Simulation summary

According to LDA, Na2Ta2S5O (I4/mmm, No. 139) (remark: doubtful: the cell and its end members may not have kept one structure) has an alloy formation enthalpy from the Pm-3m parent compounds NaTaO3 and NaTaS3 of 22.36 meV per atom.